Computed values

MACE-MPA-0 (machine-learned potential) predicts that cubic Ba3MgO4 (#221) has a θ_D from elastic constants of 343.0 K. HSE predicts that rhombohedral Ti3S (#167) has a lowest ω_opt(Γ) (< 0 if imaginary) of -38.79 cm-1.